Computed values

Compound & Space group & Functional & Result \\
\hline
Ag5 Br12 Pu1 & C2/m, no. 12 & r2SCAN+rVV10 & Pu-projected spin moment magnitude from a calculation with spin-orbit coupling 3.90 μB \\
Al1 Pd1 Pt2 & Fmmm, no. 69 & r2SCAN meta-GGA & G-modulus 64.7 GPa; Young's modulus 177 GPa; Poisson's coefficient ν 0.36; ρ 14.8 g/cm3; inverse volume compressibility 215 GPa; A^U 1.1 \\